Q: What does DFT-PBEsol give for Au on the Cd site (Au_Cd) (next to 1 S and 3 Se) in Cd2Zn2S3Se (P3m1, No. 156) (1 in 8) (remark: doubtful: the moment doesn't fit the electron count, so bands are partly filled on this k-mesh)?
A: The net spin moment of the cell is 0.556 μB and the largest spin moment on one atom is 0.104 μB.

Q: What does DFT-PBE give for S on the N site (S_N) (site 4 of 4) in α-trisilicon tetranitride (1 in 16) (remark: doubtful: the moment doesn't fit the electron count, so bands are partly filled on this k-mesh)?
A: The net spin moment of the cell is 0.873 μB and the largest spin moment on one atom is 0.060 μB.

Task: estimate the revPBE result for Fe on the Ni site (Fe_Ni) in NiO (nickelous oxide) (R-3m, No. 166) (under -3% of biaxial strain in the (0001) plane, 1 in 14) (remark: doubtful: the moment doesn't fit the electron count, so bands are partly filled on this k-mesh).
Answer: net spin moment of the cell 2.464 μB and largest spin moment on one atom 3.378 μB

Q: What does vdW-DF-cx give for Sb substituting for Te in K2Te (Immm) (under +1% of biaxial strain in the (110) plane, 1 in 8)?
A: The net spin moment of the cell is 1.001 μB and the largest spin moment on one atom is 0.273 μB.

Task: estimate the PBEsol+D3(BJ) result for Ga on the Pb site (Ga_Pb) in 2H-plumbous iodide (P-3m1, No. 164) (under -0.75% of biaxial strain in the (0001) plane, 1 in 9).
Answer: net spin moment of the cell 0.942 μB and largest spin moment on one atom 0.293 μB

Task: estimate the DFT-r2SCAN result for N on the O site (N_O) (6-fold site) in BaZrO3 (barium zirconium oxide) (I4/mcm, No. 140) (8.33% N).
Answer: net spin moment of the cell 1.001 μB

Task: estimate the DFT-PBEsol result for Sb on the Ge site (Sb_Ge) (site 1 of 2) in HfZrGe2O8 (I-4m2, No. 119) (1 in 6) (remark: doubtful: the moment doesn't fit the electron count, so bands are partly filled on this k-mesh).
Answer: net spin moment of the cell 0.776 μB and largest spin moment on one atom 0.133 μB

Q: What does DFT (LDA) give for a neutral Si monovacancy (V_Si) (next to 1 Ge and 3 Si) in GeSi3 (R3m, No. 160) (28-atom cell) (remark: doubtful: the moment doesn't fit the electron count, so bands are partly filled on this k-mesh)?
A: The net spin moment of the cell is 0.665 μB and the largest spin moment on one atom is 0.044 μB.

Q: What does PBE+D3(BJ) give for Bi on the Se site (Bi_Se) in WSSe (P-6m2, No. 187) (1 in 8) (remark: doubtful: the moment doesn't fit the electron count, so bands are partly filled on this k-mesh)?
A: The net spin moment of the cell is 0.748 μB and the largest spin moment on one atom is 0.085 μB.

Q: What does DFT-PBEsol give for Sn on the Al site (Sn_Al) in Ba2AlTaO6 (barium aluminum tantalate) (P4/mmm, No. 123) (1 in 4) (remark: doubtful)?
A: The net spin moment of the cell is 0.109 μB and the largest spin moment on one atom is 0.021 μB.

Task: estimate the DFT-PBE result for Fe on the Hf site (Fe_Hf) in barium strontium hafnium oxide (BaSrHf2O6) (Cmmm, No. 65) (12.5% Fe).
Answer: net spin moment of the cell 4 μB and largest spin moment on one atom 2.960 μB

Q: What does DFT-PBEsol give for a neutral Ni interstitial (Ni_i) in vanadium nickel silicide (VNiSi) (F-43m, No. 216) (24-atom cell)?
A: The net spin moment of the cell is 6.166 μB and the largest spin moment on one atom is 0.747 μB.

Task: estimate the DFT-PBEsol result for C on the N site (C_N) (site 5 of 8) in GeSi2N4 (Pm, No. 6) (1 in 16).
Answer: net spin moment of the cell 1 μB and largest spin moment on one atom 0.360 μB

Q: What does DFT (LDA) give for N on the O site (N_O) in magnesium zinc oxide (MgZnO2) (R-3m, No. 166) (1 in 14)?
A: The net spin moment of the cell is 1 μB and the largest spin moment on one atom is 0.175 μB.

Q: What does DFT-PBE give for As on the Te site (As_Te) in MgTe (magnesium telluride) (Cmc21, No. 36) (under +1.5% of biaxial strain in the (10-10) plane, 1 in 16)?
A: The net spin moment of the cell is 0.997 μB and the largest spin moment on one atom is 0.246 μB.

Q: What does vdW-DF2 give for Na on the Ba site (Na_Ba) in tetragonal barium dioxide (I4/mmm, No. 139) (1 in 8)?
A: The net spin moment of the cell is 0.996 μB and the largest spin moment on one atom is 0.096 μB.

Task: estimate the mBJ result for Cd substituting for Sc in zinc-blende ScN (F-43m) (1 in 16).
Answer: net spin moment of the cell 1 μB and largest spin moment on one atom 0.171 μB

Task: estimate the DFT-PBEsol result for Se on the S site (Se_S) in MnS (manganous sulfide) (R-3m, No. 166) (1 in 14).
Answer: net spin moment of the cell 0.000 μB and largest spin moment on one atom 4.045 μB

Task: estimate the PBE+D3(BJ) result for Nb on the Zr site (Nb_Zr) in ZrSn2S4Se2 (P3m1, No. 156) (1 in 4) (remark: doubtful: the moment doesn't fit the electron count, so bands are partly filled on this k-mesh).
Answer: net spin moment of the cell 0.789 μB and largest spin moment on one atom 0.371 μB

Q: What does DFT-PBEsol give for N on the O site (N_O) (next to 1 Ga and 3 In) in InGaZnO4 (indium gallium zinc oxide) (R3m, No. 160) (1 in 16)?
A: The net spin moment of the cell is 1 μB and the largest spin moment on one atom is 0.482 μB.

Q: What does DFT-PBEsol give for a neutral O vacancy (site 1 of 8) in HfTi3O8 (Cm) (36-atom cell) (remark: doubtful: the moment doesn't fit the electron count, so bands are partly filled on this k-mesh)?
A: The net spin moment of the cell is 0.667 μB and the largest spin moment on one atom is 0.127 μB.

Task: estimate the DFT-r2SCAN result for C on the N site (C_N) (site 2 of 2) in yttrium scandium nitride (YSc2N3) (C2/m, No. 12) (1 in 15) (remark: doubtful: the moment doesn't fit the electron count, so bands are partly filled on this k-mesh).
Answer: net spin moment of the cell 0.778 μB and largest spin moment on one atom 0.224 μB

Q: What does PBE+D3 give for As on the S site (As_S) (next to 3 Ga) in indium gallium sulfide (InGaS2) (P-3m1, No. 164) (25% As) (remark: doubtful)?
A: The net spin moment of the cell is 0.171 μB and the largest spin moment on one atom is 0.041 μB.

Q: What does DFT-r2SCAN give for P on the O site (P_O) (site 2 of 7) in ScInSiGeO7 (P1, No. 1) (1 in 21)?
A: The net spin moment of the cell is 1 μB and the largest spin moment on one atom is 0.354 μB.

Q: What does r2SCAN+rVV10 give for a neutral Ga monovacancy (V_Ga) (site 2 of 2) in lutetium gallium oxide (Lu3GaO6) (R-3, No. 148) (40-atom cell)?
A: The net spin moment of the cell is 3 μB and the largest spin moment on one atom is 0.268 μB.

Q: What does DFT-PBEsol give for Br on the Te site (Br_Te) (next to 2 Mo and 1 W) in a sheet of tungsten molybdenum telluride (WMoTe4) (6.25% Br) (remark: doubtful)?
A: The net spin moment of the cell is 0.329 μB and the largest spin moment on one atom is 0.060 μB.

Task: estimate the DFT-PBEsol result for a neutral Hg monovacancy (V_Hg) (site 2 of 3) in Cd3Hg3S2Se4 (P3m1, No. 156) (36-atom cell) (remark: doubtful).
Answer: net spin moment of the cell 0.418 μB and largest spin moment on one atom 0.051 μB

Q: What does PBE+D3 give for a neutral Al monovacancy (V_Al) (next to 1 As and 3 P) in Al2PAs (R3m, No. 160) (28-atom cell) (remark: doubtful: the moment doesn't fit the electron count, so bands are partly filled on this k-mesh)?
A: The net spin moment of the cell is 2.031 μB and the largest spin moment on one atom is 0.358 μB.

Q: What does DFT (LDA) give for Hg on the In site (Hg_In) (site 2 of 3) in In3GaSe3S (P3m1, No. 156) (1 in 12) (remark: doubtful)?
A: The net spin moment of the cell is 0.001 μB and the largest spin moment on one atom is 0.000 μB.

Q: What does DFT-PBEsol give for N on the O site (N_O) (next to 2 Ti) in barium lead titanium oxide (BaPbTi2O6) (I4mm, No. 107) (1 in 24)?
A: The net spin moment of the cell is 1 μB and the largest spin moment on one atom is 0.506 μB.

Q: What does DFT-PBEsol give for N substituting for O in La2YAlO6 (R-3) (16.7% N)?
A: The net spin moment of the cell is 1 μB and the largest spin moment on one atom is 0.514 μB.

Q: What does DFT-PBEsol give for Cu on the Zn site (Cu_Zn) in wurtzite zinc monoxide (P63mc, No. 186) (1 in 18) (remark: doubtful)?
A: The net spin moment of the cell is 1.003 μB and the largest spin moment on one atom is 0.551 μB.